1. Si0.5Ge0.5(100)-(2×1) with one Cl per dimer atom, etch step (*Si)2(*SiCl)GeCl + Cl2(g) → (*Si)2GeCl2 + *SiCl2 (Cl2 breaking the Ge-Si dimer bond), at a site where one Ge atom starts bonded to Cl at 2.16, Si at 2.40, Si at 2.41, Si at 2.46 Å, 1.22 nm² cell: rev-vdW-DF2//r2SCAN+rVV10 (remark: not checked against measurements; one random arrangement of the alloy) ΔE_ads before reaction (negative if bound) -0.18 eV, energy change from the separated reactants to the product -1.43 eV, energy of reaction at the most stable site found, referenced to the separated reactants -1.51 eV
2. AlN(000-1)-(2×2)-Al_ad, clean surface, reaction H2O(g) → OH* + H* (dissociative adsorption; OH goes to the Al adatom and H to the N rest atom) at an adatom and the nearest rest atom (bare Al and bare N), 1.00 nm² cell: r2SCAN+rVV10 (remark: not checked against measurements) adsorption energy of the reactant before it reacts (negative values mean binding) -1.51 eV, energy change on going from the separated reactants to the product -3.79 eV
3. α-cristobalite SiO2(101) with 4.9 single silanols per nm², reaction O-SiMe3* + AlCl3 → O-AlCl2* + SiMe3Cl (inhibitor's displacement; following O-H* + SiMe3(NMe2) → O-SiMe3* + HNMe2; the grafted Si is bonded to one O of the surface), 1.63 nm² cell: rev-vdW-DF2//r2SCAN+rVV10 (remark: not checked against measurements) adsorption energy of the reactant before it reacts (negative values mean binding) -1.45 eV, overall reaction energy at the best site found, separated reactants to separated products -0.85 eV
4. Si(100)-(2×1), with one OH and one H on each dimer, and every OH on the same side of the row, etch step (*Si)2(*SiH)Si(OH) + HBr(g) → (*Si)(*SiH)SiBr(OH) + *SiH (HBr breaking the Si-Si back bond), 1.18 nm² cell: ωB97M-V//r2SCAN+rVV10 (remark: not checked against measurements) ΔE_ads before reaction (negative if bound) -0.39 eV, energy change from the separated reactants to the product -0.68 eV
5. fluorinated α-Al2O3(0001) with 15.3 F/nm², ligand transfer F* + AlCl(CH3)2 → CH3* + AlFCl(CH3), which hands CH3 to a top Al atom (originally bonded to 3 O and 3 F), 1.37 nm² cell: HSE06-D3(BJ)//r2SCAN+rVV10 (remark: not checked against measurements) ΔE_ads before reaction (negative if bound) -0.50 eV, reaction energy ΔE = E(separated products) − E(separated reactants), lowest-energy surface structure found 0.92 eV
6. GaAs(001)-β2(2×4), clean, reaction AsH3(g) → AsH2* + H* (dissociative adsorption) at the two atoms of one dimer (bare As and bare As), the dimer is a top one, 2.55 nm² cell: r2SCAN+rVV10 (remark: not checked against measurements; the adsorbed state is at another site) adsorption energy of the reactant before it reacts (negative values mean binding) -0.68 eV
7. bare anatase TiO2(001), etch step Br2(g) → Br and Br, at the surface (Br2 breaking its Br-Br bond), 1.28 nm² cell: ωB97M-V//r2SCAN+rVV10 (remark: not checked against measurements) ΔE_ads before reaction (negative if bound) -0.69 eV
8. clean Mo(110), reaction N2H4 → NH2* + NH2* (dissociative adsorption), 1.12 nm² cell: r2SCAN+rVV10 (remark: not checked against measurements) adsorption energy of the reactant before it reacts (negative values mean binding) -1.89 eV, energy change on going from the separated reactants to the product -4.61 eV, reaction energy for the lowest-energy site found, from separated reactants to product -4.68 eV
9. (2×1)-reconstructed Ge(100) surface with each dimer atom capped by a single H, etch step (*Ge)2GeF2 + H2O(g) → (*Ge)GeF2(OH) + *GeH (H2O breaking the Ge-Ge back bond; once the site has reacted with 1 HF), 1.28 nm² cell: rev-vdW-DF2//r2SCAN+rVV10 (remark: not checked against measurements) ΔE_ads prior to reaction (< 0 when bound) -0.33 eV, E_rxn (product minus isolated reactants) 0.29 eV
10. clean Cu(111), etch step CHF3(g) → CHF2 (on 1 Cu) + F (on 3 Cu) (CHF3 breaking its C-F bond), 0.88 nm² cell: rev-vdW-DF2//r2SCAN+rVV10 (remark: not checked against measurements) ΔE_ads before reaction (negative if bound) -0.13 eV, energy change from the separated reactants to the product 0.46 eV
11. InF3(01-12) facet, ligand transfer F* + Sn(acac)2 → acac* + SnF(acac), which hands acac to a top In atom (originally bonded to 6 F), 1.17 nm² cell: RPBE//r2SCAN+rVV10 (remark: not checked against measurements; crowded by its periodic images) ΔE_ads before reaction (negative if bound) 0.15 eV
12. H-covered Si0.75Ge0.25(001)-2×1, coherently strained to Si (−1.0% in-plane strain), reaction GeH4(g) + H* → GeH3* + H2(g) (exchange with a surface group; the molecule's Ge atom gives one of its own H atoms to the leaving group, and takes the surface's) at a surface Si atom, 2.36 nm² cell: r2SCAN+rVV10 (remark: not checked against measurements; one random arrangement of the alloy) adsorption energy of the reactant before it reacts (negative values mean binding) -0.19 eV
13. fluorinated β-Ga2O3(010), θ(F) = 11.6 nm⁻², ligand transfer F* + CCl4 → Cl* + CFCl3, which hands Cl to a top Ga atom (originally bonded to 3 F and 2 O), 1.37 nm² cell: HSE06-D3(BJ)//r2SCAN+rVV10 (remark: not checked against measurements; the surface is metastable, as it has a lower form) ΔE_ads before reaction (negative if bound) -0.58 eV, reaction energy to the adsorbed products, referenced to the separated reactants, excluding desorption -0.56 eV
14. bare wz-ZnO(10-10), ligand transfer O* + Hacnac → O-H* + acnac* (acnac = 4-iminopent-2-en-2-olate), which hands acnac to a top Zn atom (originally bonded to 3 O), 1.34 nm² cell: HSE06-D3(BJ)//r2SCAN+rVV10 (remark: not checked against measurements) ΔE_ads before reaction (negative if bound) -1.75 eV, energy change from the separated reactants to the product -1.65 eV, reaction energy (from the separated reactants to the product, in the surface's lowest form found) -2.12 eV
15. bare monoclinic HfO2(-111), etch step *HfF + HF(g) → *HfF-F + H (on 1 O) (HF splitting its H-F bond; once the site has reacted with 1 HF), 1.31 nm² cell: rev-vdW-DF2//r2SCAN+rVV10 (remark: not checked against measurements) ΔE_ads before reaction (negative if bound) -1.11 eV, energy change from the separated reactants to the product -1.24 eV
16. clean GaN(10-10), reaction Ga(CH3)3(g) → Ga(CH3)2* + CH3* (dissociative adsorption; Ga(CH3)2 goes to the N atom and CH3 to the Ga atom) at two bonded surface atoms (bare Ga and bare N), 1.32 nm² cell: rev-vdW-DF2//r2SCAN+rVV10 (remark: not checked against measurements) adsorption energy of the reactant before it reacts (negative values mean binding) -1.35 eV, energy change on going from the separated reactants to the product -2.28 eV
17. (0001) surface of β-Si3N4 covered by 6.0 NH2 and 6.0 NH per nm², reaction N-H* + CoCp2 → N-Co(C5H5)* + CpH (first ligand exchange), 1.50 nm² cell: HSE06-D3(BJ)//r2SCAN+rVV10 with a ωB97M-V cluster correction (remark: not checked against measurements) adsorption energy of the reactant before it reacts (negative values mean binding) -0.56 eV, reaction energy to the adsorbed product state, referenced to the separated reactants, before desorption 1.25 eV
18. H-terminated 4H-SiC(0001), reaction Al(CH3)3(g) + H* → Al(CH3)2* + CH4(g) (exchange with a surface group; the two bonds swap partners) at a surface Si atom, 0.98 nm² cell: HSE06-D3(BJ)//r2SCAN+rVV10 (remark: not checked against measurements) adsorption energy of the reactant before it reacts (negative values mean binding) -0.53 eV, energy change on going from the separated reactants to the separated products -0.50 eV, reaction energy to the adsorbed product state, referenced to the separated reactants, before desorption -0.66 eV, ΔE_des of the gaseous product 0.16 eV
19. bare C54-TiSi2(001), etch step CF4(g) → CF3 (on 1 Si and 1 Ti) + F (on 1 Ti) (CF4 breaking its C-F bond), 1.57 nm² cell: rev-vdW-DF2//r2SCAN+rVV10 (remark: not checked against measurements; the surface is metastable, as it has a lower form) ΔE_ads before reaction (negative if bound) -0.22 eV, energy change from the separated reactants to the product -2.57 eV
20. mixed-dimer (2×4) reconstruction of clean InP(001), reaction GaCl3(g) → GaCl2* + Cl* (dissociative adsorption; GaCl2 goes to the P atom and Cl to the In atom) at the two atoms of one dimer (bare In and bare P), 2.77 nm² cell: r2SCAN+rVV10 (remark: not checked against measurements) adsorption energy of the reactant before it reacts (negative values mean binding) -2.11 eV, energy change on going from the separated reactants to the product -1.67 eV
21. OH-covered a-InGaZnO4 with 6.9 OH nm⁻², reaction O-H* + MoO2Cl2 → O-MoO2Cl* + HCl (first ligand exchange), 1.16 nm² cell: HSE06-D3(BJ)//r2SCAN+rVV10 (remark: not checked against measurements; one patch of a glass that a learned potential made) adsorption energy of the reactant before it reacts (negative values mean binding) -1.88 eV, energy change on going from the separated reactants to the separated products -1.10 eV, reaction energy to the adsorbed product state, referenced to the separated reactants, before desorption -1.44 eV, ΔE_des of the gaseous product 0.34 eV